Calculated properties

| Compound | Case | Theory | Remark | Result |
|---|---|---|---|---|
| cyclo[C(CH)CHCHCHCH]* + O* → cyclo[C(C)CHCHCHCH]* + OH* on Rh(111) | - | r2SCAN+rVV10//rev-vdW-DF2 | not checked against measurements; the slab's lower magnetic state isn't used | ΔEr (each adsorbed species calculated separately) 0.15 eV |
| CH₃CH(a) → CH₃C(a) + H(a) on the Al-terminated (110) face of Al₃Ti | - | RPBE//rev-vdW-DF2 | not checked against measurements | ΔEr (each adsorbed species calculated separately) 0.35 eV |
| loss of F⁺ from gas-phase AsOF⁺ leaving neutral AsO | - | ωB97M-V//ωB97X-D3(BJ) | not checked against measurements | E_diss at 0 K 11.04 eV |
| Ti-doped tetragonal ZrO₂ (P42/nmc) with 6.25% of the cation sites substituted | unstressed, disorder represented by a single Zr₃₀Ti₂O₆₄ quasirandom cell | PBEsol | not checked against measurements | shortest lattice parameter of the pseudocubic cell 5.058 Å; length of the middle pseudocubic axis 5.061 Å; largest pseudocubic lattice parameter 5.182 Å |